DFT results

## Ti4GeN3 (P63/mmc), (10-10) surface
r2SCAN results
remark: on (10−10), next to Ti
DFT-r2SCAN reaction barrier for H$_2$ dissociation from the adsorbed molecular precursor: 0.56 eV
r2SCAN H$_2$(g) dissociative chemisorption barrier: 0.33 eV
E$_{TS}$(H$_2$ dissociation, r²SCAN): 0.33 eV

## CaTi$_5$O$_{11}$ (Pnma, orthorhombic)
r2SCAN+U results
bulk modulus B: 177 GPa